Computed values

HSE06 on r2SCAN geometries predicts that a Ga atom (neighbours O at 1.82, 1.84 and 1.88 Å; H at 1.73 Å; nearest metal Zn at 2.96 Å; 1.7 Å from the defect) at an O vacancy holding one H (charge +1; as H on metal; the missing O was bonded to 2 Ga and 1 Zn; nearest metals Ga at 1.7 Å, Ga at 1.9 Å, Zn at 2.3 Å, Ga at 3.6 Å and In at 3.8 Å) in amorphous InGaZnO4 of low density (4.75 g/cm³) (remark: such values missed their lab check; a learned potential made the glass) has a ⁷¹Ga C_Q of 22.7 MHz and a quadrupolar asymmetry of 0.35.
DFT-PBEsol predicts that the Σ5 (430)/(100)[001] asymmetric tilt grain boundary in rock-salt MgO (remark: from thin grains and few k-points, so it can be tenths of an eV off) has a highest occupied level minus bulk valence band maximum of -0.01 eV and a lowest unoccupied level relative to the bulk conduction band minimum of -1.11 eV.
RPBE gives the Σ5 (210)[001] symmetric tilt grain boundary in fcc Cu (loaded normal to the GB at 0 K, lateral dimensions fixed, 30-site bicrystal, minimum width 3.6 Å, GB spacing 12 Å, 450 eV cutoff, strain relative to the clean bicrystal length, tension positive) a normal stress at 0% strain of -0.2 GPa, a normal stress at 3% strain of 3.8 GPa, a normal stress at 6% strain of 7.1 GPa, a normal stress at 9% strain of 9.7 GPa, a normal stress at 12% strain of 11.7 GPa and a normal stress at 15% strain of 13.4 GPa.
DFT-r2SCAN predicts that TaN in Fm-3m (in tension along [110], other stresses relaxed) (remark: in r2SCAN the structure is unstable, or nearly so, even before it's strained) has a shortest Ta–N bond length at peak stress among bonds present in the unstrained crystal of 2.18 angstrom and a maximum Ta–N bond length at peak stress (bonds as defined in the unstrained crystal) of 2.23 angstrom.
r2SCAN-D4/SMD//B3LYP-D4 with 12 explicit outer waters predicts that the aqueous half-reaction [VO2Cl2]⁻ + H2O + e⁻ ⇌ [VOCl2(OH)2]²⁻ (remark: the method's mean absolute error on like measurements is 0.30 V) has an E⁰ vs. standard hydrogen electrode of 0.13 V.
LC-ωPBE-D3(BJ)/SMD//B3LYP-D4 predicts that the aqueous cleavage of the Si-O bond of Si(OSiH3)F2-OSiH3 (a cluster model of SiO2) by water (helped by H3PO4) (3 further explicit waters, etchant at 1 mol/L, associative path) (remark: this method missed its lab check) has a Gibbs free energy barrier at 25 °C (largest rise from the reactants or any preceding minimum) of 56.4 kJ/mol and a log10 of the pseudo-first-order Eyring rate constant per bond in s⁻¹ at 25 °C and 1 mol/L etchant of 2.9.
rev-vdW-DF2 predicts that the W(OH)Cl4* + H* → WCl4* + H2O* step on the (110) surface of W (remark: this method missed its lab check; only an estimate, as no saddle converged) has an E_act vs. separately adsorbed reactants of 1.44 eV.
LAK + Boltzmann transport predicts that fcc Rh(100) roughened by a compact island of about half a monolayer of its own atoms (116 Å² surface supercell) (remark: the same calculation in r2SCAN missed its lab check) has a 1 - p (0 for a specular surface) of 0.850 and a thickness-normalised excess resistivity Δρ·d for one surface of a thick film of 5.61 μΩ cm nm.
LAK on r2SCAN geometries predicts that a Zn atom (bonded to 4 O; 3.20 Å from the defect) at interstitial H (charge +1; as a hydroxyl; nearest metals Zn at 2.5 Å, Zn at 2.6 Å, In at 2.8 Å, Zn at 2.9 Å and Zn at 3.0 Å) in amorphous mixed oxide of indium, gallium and zinc in the atomic proportions 2:1:2 (remark: such values missed their lab check; a learned potential made the glass) has a C_Q (e²qQ/h) of ⁶⁷Zn of 20.6 MHz.
HISS + transition-state theory with a kT/h prefactor predicts that a non-defective O site near the a-Al2O3/In2O3(001) (bixbyite) interface (3.0 Å into the amorphous Al2O3 from interface 1, total charge +1, reaction: O-H → H on another O, sought towards the channel's middle) (remark: one path at one site in one model; not checked against measurements) has a log₁₀ of the forward reaction rate (s⁻¹) including zero-point energy at 125 °C of 10.9, a log₁₀ of the forward reaction rate (s⁻¹) including zero-point energy at 400 °C of 12.0, a log10 of the reverse-reaction rate per second with zero-point vibrational energy correction, 125 °C of 4.9 and a log10 of the reverse-reaction rate per second with zero-point vibrational energy correction, 400 °C of 8.4.
rev-vdW-DF2 gives NHNH adsorbed on Mo(321) an adsorption zero-point energy difference, adsorbed minus free state of 0.05 eV, a total net Bader charge summed over the adsorbate atoms of -1.00 e, an adsorption-induced work function change at a coverage of one adsorbate per 1.11 nm² of -0.47 eV and a highest harmonic vibrational frequency of the adsorbate of 3340 cm⁻¹.
ωB97M-V//r2SCAN+rVV10 predicts that the etch step (*O)3Si(OH) + HF(g) + NH3(g) → (*O)2SiF(OH) + *OH + NH3(g) (HF breaking the Si-O back bond, with NH3 as the proton's relay) on amorphous SiO2 with a surface OH concentration of 4.1 × 10¹⁴ cm⁻² (initial d(Si–O) = 1.60, 1.63, 1.64, 1.64 Å at one Si site, 1.45 nm² supercell) (remark: not checked against measurements; a better way to the gas may need less; one patch of a glass that a learned potential made; one site of one small amorphous model; the surface is metastable, as it has a lower form) has an E_des(product) of 0.65 eV.
rev-vdW-DF2//r2SCAN+rVV10 predicts that InMe3 adsorbed on bare rutile TiO2(110) (molecular adsorption, coverage 0.87 nm⁻²) (remark: not checked against measurements; depends on the slab's thickness; at best metastable, as a reacted form is lower in r2SCAN+rVV10) has an adsorption energy E_ads (negative = exothermic) of -0.79 eV.
DFT-r2SCAN gives SiGe (F-43m) at 6.25% Bi occupancy of the Ge site (1.5×10²¹ Bi atoms per cm³) (ordered-alloy model without spin-orbit coupling, periodic arrangement of neutral dopant atoms, undoped bulk r2SCAN cell dimensions) (remark: the same calculation in HSE06 missed its lab check; the sampled k-points may miss some valleys) an optical mass of the pristine host at the same free-electron density with compensating jellium of 0.392 m_e and an unscreened plasma frequency of the undoped host with the same number of electrons in a jellium background of 2.27 eV.
PBE0-D3(BJ)//ωB97X-D3(BJ) gives the gas-phase reaction e + RhF2Cl → RhF2 + Cl⁺ + 2e (remark: not checked against measurements) a thermodynamic threshold energy at 0 K of 15.06 eV.
r2SCAN+rVV10 on rescaled rev-vdW-DF2 geometries predicts that a layer of atomic N on the Ru(0001) surface (5.2 N atoms per nm²) (remark: the same calculation in rev-vdW-DF2 missed its lab check on pure metals) has a mean adsorption energy per N atom (N taken from gaseous NH3 minus 3/2 H2, negative if exothermic) of -0.03 eV.
ωB97M(2)//PBE0-D3(BJ) gives the gas-phase reaction MoO2Cl2(OMe2) → MoO2Cl2 + Me2O (remark: this method missed its lab check) a bond dissociation enthalpy at 298 K of 49.5 kJ/mol.
rev-vdW-DF2 predicts that dissociation of adsorbed CH3CH2CH2C into CH3CH2CHC* and H* on Al-terminated θ-CuAl2(001) (remark: the surface itself rearranges) has a length of the breaking C-H bond in the transition state of 1.82 angstrom, an abs(ν_imag) at the TS, rigid slab of 560 cm⁻¹, a net adsorbate charge at the transition state from Bader analysis of -2.26 e and a ZPE correction to Ea,fwd of -0.18 eV.
transition-state theory on PBE0-D3(BJ) predicts that the gas-phase reaction Sn(nBu)Cl3 → SnHCl3 + C4H8 (C4H8: 1-butene) (remark: not checked against measurements) has a log10 k_uni (s⁻¹) in the high-pressure limit at 200 °C of -18.1, a log10 k_uni (s⁻¹) in the high-pressure limit at 300 °C of -12.6 and a log10 k_uni (s⁻¹) in the high-pressure limit at 400 °C of -8.7.
RPBE predicts that a Si dangling bond (backed by three Si) near the interface of HfO2/SiO2 on Si(001) (model 2) (0.6 Å into the Si from interface 1, the upper (001) face of Si against SiO2, total charge 0, reaction: Si• + H2 → Si-H + H) (remark: one path at one site in one model; the same calculation in HSE06 missed its lab check) has a forward barrier height of 1.28 eV.
RPBE gives Si on Au's site in Au in Fm-3m (remark: the same calculation in PBEsol missed its lab check) a relaxation volume of -2.6 Å³, a formation energy sensitivity to equibiaxial tensile strain in the (111) plane, ∂E_form/∂ε of 12 meV/% and a strain derivative of the defect formation energy under uniaxial tension along [100] of 2 meV/%.
DFT-r2SCAN gives a Zn atom (bonded to 4 O at 1.92 to 2.00 Å) in amorphous In-Ga-Zn oxide (In:Ga:Zn = 1:1:2) (defect-free, quenched sample 5) (remark: such values missed their lab check; a learned potential made the glass) a C_Q (e²qQ/h) of ⁶⁷Zn of 24.0 MHz and a quadrupolar asymmetry of 0.61.
r2SCAN+rVV10 predicts that a free-standing (011) slab of antipolar orthorhombic (Pbca) Hf0.5Zr0.5O2 with 3 cation layers (indices defined for lattice constants 10.0, 5.2, 5.1 Å, hafnium and zirconium occupying alternate planes, nothing adsorbed) (remark: not checked against measurements; the film left that phase as it relaxed, and what it became depends on the search) has a slab energy in excess of the bulk crystal divided by the total area of both surfaces of 1.743 J/m2, an excess energy over the monoclinic bulk crystal (space group P21/c) of 1345.3 meV per cation and an abs. face-to-face vacuum-level offset of 0.63 eV.
DFT-r2SCAN gives Au on the Al site (AuAl) in sapphire (Al2O3) (most favourable atomic arrangement for each defect charge) (remark: the supercell may bias an open shell's anisotropy; not checked against measurements) a biaxial strain coefficient of the formation energy, (001) plane, tensile strain positive, charge state q = 0 of -303 meV/% and a slope of defect formation energy vs. axial tensile strain, uniaxial stress in the [100] direction, q = 0 of -107 meV/%.